Simulation summary

Calculations on orthorhombic SnSi2O6 (C222) ((001)-plane biaxial strain: +2.4%) with PBEsol yield a V/N of 16 Å^3/atom.
With PBEsol, we obtain for orthorhombic uranium(V,VI) oxide (Cmmm) (starting from the C222 structure) (remark: doubtful) an electronic density of states near the Fermi level (within about 0.4 eV) of 0.905 states/eV per atom and a spin polarization ratio near the Fermi energy of 70.02 %.